Formula	Space group	System	Functional	Remark	IP [eV]	experiment
Li2Zn2PAs (11-20)	R3m	film thickness 8.3 Å	HSE06	-	4.50	-
Ge2Bi2InGaSe8	-	nanosheet	optB88-vdW	doubtful	5.64	-
monoclinic GaAlO3 (100)	-	film thickness 11.8 Å	PBEsol	-	7.18	-
LiMgN (101)	P42/mmc	film thickness 5.8 Å	PBEsol	-	3.30	-
In3PAsSb	Imm2	(100) surface, 8.9 Å film	HSEsol	-	5.15	-
wurtzite AlN (11-20)	P63mc	film thickness 9.3 Å	r²SCAN	-	6.08	AlN (P63mc): ionisation energy = 9.5 eV (air-exposed epitaxial film, unchanged after sputter and anneal, synchrotron ARUPS)
In6PN5 (10-10)	P31m	film thickness 16.4 Å	r²SCAN	-	5.07	-
HfSiC2	R3m	(11-20) surface, 8.3 Å film	PBE	-	3.76	-
GeSiN2O (100)	P21	film thickness 14.4 Å	HSEsol	-	7.74	-
Ga2AlP3	P3m1	(11-20) surface, 3.8 Å film	MS2	-	5.99	-
SnGeSiN4	-	film with its surfaces parallel to the (100) planes, thickness ≈ 14 Å, indices referred to the ordered cell	HSE06	-	4.94	-
SnO2	-	nanosheet	r²SCAN	-	8.77	-